Calculated properties

The band of the Hf-O stretch of OH bonded to Hf (mixed with the bend of OH bonded to Hf; the 3rd highest in wavenumber of 3 such; 2 modes per cell) at the reacting site before the step Hf-O-H* + SiH(NMe2)3 → Hf-O-SiH(NMe2)2* + HNMe2 (earlier: HfCl4 binds at O-H and loses Cl as HCl, then H2O replaces the grafted group's Cl with OH, releasing HCl (three times)) on low-cristobalite SiO$_{2}$(101) (single-silanol coverage: 4.9 nm⁻²) (computational cell 1.6 nm² in area) was studied in DFT (PBEsol) (remark: not checked against measurements; rough, from few k-points), where its in-plane IR intensity per cell (x + y) equals 410 km/mol.